Computed values

According to DFT-HSE06, the (001) facet of Nb2Mo in I4/mmm (film 19.4 angstroms in thickness) has a vacuum work function of 3.8 eV.

At the DFT-HSE06 level, a thin film exposing the (110) face of Pd8Cu (~12 Å thick ({100} of the parent cubic lattice), outermost Pd replaced by Ni) shows a vacuum work function of 4.1 eV.

According to DFT-PBEsol, the (001) surface of Mg2Si in Pnma (8.0 Å film) has a vacuum work function of 3.6 eV.

According to DFT-HSE06, a two-dimensional crystal of AuSb2S2 has a vacuum work function of 4.6 eV.

According to optB88-vdW, the (10-10) facet of Ti2NbAl3 in P-3m1 (film 7.8 angstroms in thickness) has a vacuum work function of 3.8 eV.

According to SG4, the (10-10) facet of CoNiAs in P-62m (film 20.8 angstroms in thickness) has a vacuum work function of 4.7 eV.

At the N12 level, the (101) facet of La3Cu4P4O2 in I4/mmm (film 11.8 angstroms in thickness) shows a vacuum work function of 3.9 eV.

According to HLE16, the (100) facet of Ra2TeF2 in I4/mmm (film 6.6 angstroms in thickness) has a vacuum work function of 3.2 eV.

At the MVS level, a (111) film of YbTl3 (about 8 Å thick) shows a vacuum work function of 3.6 eV.

According to DFT-PBEsol, the (11-20) facet of Co5Cu in P-6m2 (film 3.7 angstroms in thickness) has a vacuum work function of 4.5 eV.

According to DFT-PBEsol, the (001) surface of PdHg in P213 (13.0 Å film) has a vacuum work function of 4.6 eV.

According to DFT-r2SCAN, the (111) facet of Fe2Rh6B in Fm-3m (film 8.9 angstroms in thickness) has a vacuum work function of 5.1 eV.

At the r2SCAN+SOC level, the (11-20) facet of ZrTiPt2Si2 in R3m (film 4.2 angstroms in thickness) shows a vacuum work function of 3.7 eV.

According to DFT-HSE06, the (11-20) surface of WCo in R-3m (4.0 Å film) has a vacuum work function of 4.0 eV.

At the DFT-PBEsol level, the (001) surface of Ta2AlO6 in P42/mnm (8.9 Å film) shows a vacuum work function of 4.4 eV.

According to WC, the (110) facet of PtNiSb4 in P2/m (film 9.5 angstroms in thickness) has a vacuum work function of 4.6 eV.

According to DFT-r2SCAN, the (001) facet of FeNi2 in Cmcm (film 3.5 angstroms in thickness) has a vacuum work function of 4.7 eV.

According to vdW-DF-cx, the (101) facet of Sc3Ir2Ni in P4/mmm (film 9.0 angstroms in thickness) has a vacuum work function of 2.8 eV.

At the DFT-PBEsol level, a thin film exposing the (0001) face of TaNb2Co9 (slab thickness of about 12 Å, indexed in the ordered cell, Co atoms nearest the surface replaced with Pt) shows a vacuum work function of 5.5 eV.

According to DFT-HSE06, the (001) facet of YNiAl3 in Pnma (film 5.3 angstroms in thickness) has a vacuum work function of 3.2 eV.

According to DFT-HSE06, the (100) facet of MoIr2 in Pnma (film 7.1 angstroms in thickness) has a vacuum work function of 5.0 eV.

According to DFT-r2SCAN, a thin film exposing the (010) face of CaPtGa2 (thickness ≈ 10 Å) has a vacuum work function of 2.8 eV.

According to DFT-PBEsol, the (010) surface of NbW2 in Cmmm (13.5 Å film) has a vacuum work function of 4.6 eV.

According to DFT-r2SCAN, the (110) facet of ScHfAg in Pnma (film 8.5 angstroms in thickness) has a vacuum work function of 3.4 eV.